DFT results

Within GGA-PBEsol, In3GaAlP5 (space group R3m) is found to have a lattice parameter a of 4.034 Å and a c-axis length of 49.60 Å. C-site N (next to 6 Nb) in TiNbAlC (space group P-3m1, #164) (25% N) was studied in r²SCAN, where its electronic DOS in a window of about ±0.4 eV centered on the Fermi energy equals 0.342 states/eV per atom. A two-dimensional structure of In2SeS (space group P-3m1, #164) (1 layer) was studied in PBE+D3(BJ), where its enthalpy of formation equals -0.47 eV atom⁻¹. Within GGA-PBEsol, HfTiAg (space group I4mm) is found to have a cell volume per atom of 18.2 Å³/atom. Within PET-OMat-S (machine-learned potential), the (110) surface of TaTiRu2 (space group P4/mmm) (4.3 Å film) is found to have a γ_surf of 2.20 J m-2. Within PET-OMat-S (machine-learned potential), Mo8MnCoPt2Ni4 (space group I4/mmm, #139) is found to have a compression modulus of 236 GPa. A neutral O vacancy (site 4 of 6) in HfZr3O8 (space group Amm2, #38) (24-atom cell) was studied in HSE06@PBE, where its computed widest gap in the density of states around EF equals 3.849 eV and its computed HOMO-LUMO energy gap ΔEHL equals 1.995 eV. Within PET-OMat-S+D3(BJ) (machine-learned potential), a neutral In vacancy (site 2 of 2) in indium monosulfide (InS) (space group P-6m2, #187) (under +3% of biaxial strain in the (0001) plane, 32-atom cell, In-rich) is found to have an E_f of 2.81 eV. The (110) surface of Nb2RhGa (space group Pmmm) (9.3 Å film) was studied in WC (remark: doubtful: it includes the strain energy of another functional's geometry), where its γ_surf equals 1.98 J m-2. A two-dimensional structure of HfSnSe3S was studied in GGA-PBE, where its mixing energy relative to isostructural HfSnS4 and HfSnSe4 sheets equals -5.510 meV per atom. A neutral Ga interstitial in InGaBAs3 (space group P3m1) (24-atom cell, from the pure elements) was studied in PET-MAD-S 1.6 (machine-learned potential), where its E_f equals 1.48 eV. Experimentally, bulk MgO (rock-salt, Fm-3m) has a band gap of 7.8 eV (approximate). The (11-20) surface of wurtzite MgO (space group P63mc) (5.0 Å film) was studied in HSE06@PBE, where its computed bandgap energy equals 4.37 eV. Within HSE06@PBE, YAlO3 (space group R-3c) is found to have a computed bandgap energy of 7.03 eV. A (111)-oriented surface of cesium tin(IV) iodide (Cs2SnI6) (space group Fm-3m, #225) (20.0 Å film) was studied in GGA-PBE (remark: doubtful: it includes the strain energy of another functional's geometry), where its γ_surf equals 0.07 J m-2. A two-dimensional structure of SnPt2Se6 (space group C2/m, #12) (1 layer) was studied in GGA-PBE, where its electron affinity χ equals 4.32 eV. A neutral Nb vacancy in TaNbN2 (space group Imm2) (32-atom cell, from the pure elements) was studied in SevenNet-l3i5 (machine-learned potential), where its E_f equals 3.22 eV. A (10-10)-oriented surface of Zr3Ru3VSi2 (space group P-62m, #189) (5.7 Å film) was studied in GGA-PBE, where its work function Φ equals 3.63 eV. Within PW91, SiGe3N4O2 (space group P1, #1) is found to have a computed widest gap in the density of states around EF of 3.347 eV and a computed HOMO-LUMO energy gap ΔEHL of 3.347 eV. A (110)-oriented surface of zincblende magnesium telluride (11.5 Å film) was studied in GGA-PBE, where its E_vac − E_VBM equals 5.80 eV. The neutral O self-interstitial in Sn2GeSiO8 (space group Cmm2, #35) (48-atom cell, from the pure elements) was studied in GGA-PBEsol, where its E_f equals 2.50 eV. Within PBE+D3(BJ), a two-dimensional structure of ZnGeBr6 (space group R3, #146) (2 layers) is found to have an average nearest-neighbour interatomic distance of 2.525 Å, a distance between the outermost atomic planes of 9.134 Å and an avg. interlayer spacing of 6.187 Å. Within GGA-PBE, a (100)-oriented surface of Al3P2As (space group I-4m2, #119) (7.9 Å film) is found to have an electron affinity χ of 4.30 eV. Within DFT-LDA, Mo-site Bi in molybdenite (molybdenum disulfide) (space group P63/mmc, #194) (under +1% of biaxial strain in the (0001) plane, 1 in 8) is found to have a computed widest gap in the density of states around EF of 0.262 eV. A (001)-oriented surface of B1 cesium chloride (13.8 Å film) was studied in r²SCAN+D3(BJ), where its electron affinity χ equals 0.64 eV. The (001) surface of SrSi2 (space group P4332) (6.6 Å film) was studied in GGA-PBEsol (remark: doubtful: it includes the strain energy of another functional's geometry), where its γ_surf equals 0.95 J m-2. A (110)-oriented surface of Nb2Mo3 (space group C2/m, #12) (12.7 Å film) was studied in DFT-LDA (remark: doubtful: it includes the strain energy of another functional's geometry), where its γ_surf equals 3.27 J m-2. A two-dimensional structure of Bi2Sb2SeTe5 (space group Pm, #6) (1 layer) was studied in PBE+D3(BJ) (remark: doubtful), where its E_vac − E_VBM equals 5.30 eV. A neutral C-on-Si antisite defect (site 1 of 3) in SnSi5C6 (space group C2, #5) (36-atom cell, from the pure elements) was studied in r²SCAN+rVV10 (remark: doubtful: it includes the strain energy of another functional's geometry), where its E_f equals 4.41 eV. A two-dimensional structure of Bi2Sb4Te9 (space group Cm, #8) (1 layer) was studied in r²SCAN+D3(BJ), where its E_vac − E_VBM equals 5.23 eV. A neutral Ta vacancy in TaNb3P4 (space group Pm, #6) (32-atom cell) was studied in GGA-PBE, where its average outward displacement of the defect's nearest neighbors equals -0.182 Å and its maximum host-atom displacement Δr_max equals 0.579 Å. In2GaAlO6 (space group P-6m2) was studied in PBE0@PBE, where its computed widest gap in the density of states around EF equals 4.203 eV and its computed HOMO-LUMO energy gap ΔEHL equals 4.203 eV. A sheet of CdSnS3 (space group R3m) (2 layers) was studied in PBE+D3(BJ), where its average nearest-neighbour interatomic distance equals 2.566 Å, its distance between the outermost atomic planes equals 14.72 Å and its avg. interlayer spacing equals 8.548 Å.